First-principles data

Q: What does r²SCAN+rVV10 shifted to the HSE06 gap give for triclinic ReS2O9Cl [P-1]?
A: The onset of direct absorption at 1 per μm is 4.03 eV, the calculated onset above band gap is 0.01 eV, the onset of direct absorption at 10 per μm is 4.30 eV, the direct absorption at 589 nm is 0.00 per μm and the efficiency of an ideal solar cell 0.5 μm thick by direct absorption is 0.0 %.

Task: estimate the r²SCAN+U+rVV10 shifted to the HSE06 gap result for trigonal K3AgMn2Br8 [P-3m1].
Answer: onset of direct absorption at 1 per μm 4.29 eV, calculated onset above band gap 0.62 eV, onset of direct absorption at 10 per μm 5.00 eV, direct absorption at 589 nm 0.00 per μm and efficiency of an ideal solar cell 0.5 μm thick by direct absorption 0.0 %

Task: estimate the r²SCAN shifted to the HSE06 gap result for K2Li3F5 [Amm2].
Answer: onset of direct absorption at 1 per μm 8.71 eV, calculated onset above band gap 0.09 eV, onset of direct absorption at 10 per μm 9.36 eV, direct absorption at 589 nm 0.00 per μm and efficiency of an ideal solar cell 0.5 μm thick by direct absorption 0.0 %

Task: estimate the r²SCAN shifted to the HSE06 gap result for tetragonal perovskite PbTiO3.
Answer: onset of direct absorption at 1 per μm 4.03 eV, calculated onset above band gap 0.97 eV, onset of direct absorption at 10 per μm 4.42 eV, direct absorption at 589 nm 0.00 per μm and efficiency of an ideal solar cell 0.5 μm thick by direct absorption 0.0 %

Q: What does r²SCAN+rVV10 shifted to the HSE06 gap give for Rb2B2S5 [Pnma]?
A: The onset of direct absorption at 1 per μm is 3.95 eV, the calculated onset above band gap is 0.03 eV, the onset of direct absorption at 10 per μm is 4.17 eV, the direct absorption at 589 nm is 0.00 per μm and the efficiency of an ideal solar cell 0.5 μm thick by direct absorption is 0.0 %.

Q: What does r²SCAN+rVV10 shifted to the HSE06 gap give for monoclinic SrAgBr2Cl [P21/m]?
A: The onset of direct absorption at 1 per μm is 3.74 eV, the calculated onset above band gap is 0.19 eV, the onset of direct absorption at 10 per μm is 5.18 eV, the direct absorption at 589 nm is 0.00 per μm and the efficiency of an ideal solar cell 0.5 μm thick by direct absorption is 0.5 %.

Task: estimate the r²SCAN+rVV10 shifted to the HSE06 gap result for monoclinic C4H7O2N [P21].
Answer: onset of direct absorption at 1 per μm 6.75 eV, calculated onset above band gap 0.24 eV, onset of direct absorption at 10 per μm 7.40 eV, direct absorption at 589 nm 0.00 per μm and efficiency of an ideal solar cell 0.5 μm thick by direct absorption 0.0 %

Q: What does r²SCAN+rVV10 shifted to the HSE06 gap give for C12H15CuN3O5 [P-1]?
A: The onset of direct absorption at 1 per μm is 4.51 eV, the calculated onset above band gap is 0.46 eV, the onset of direct absorption at 10 per μm is 5.21 eV, the direct absorption at 589 nm is 0.00 per μm and the efficiency of an ideal solar cell 0.5 μm thick by direct absorption is 0.0 %.